Computed values

Task: estimate the r2SCAN+rVV10 result for the reaction In(CH3)3(g) → In(CH3)2* + CH3* (dissociative adsorption; In(CH3)2 goes to the Si rest atom and CH3 to the Si adatom) at an adatom and the nearest rest atom (bare Si and bare Si) on clean Si(111)-2×2 with adatoms (1.54 nm² cell).
Answer: In-Si distance at the transition state (a bond that the reaction forms) 2.72 Å, C-Si distance at the transition state (a bond that the reaction forms) 2.71 Å, In-C distance at the transition state (a bond that the reaction breaks) 2.32 Å and lower bound on the transition state's imaginary frequency 137 cm-1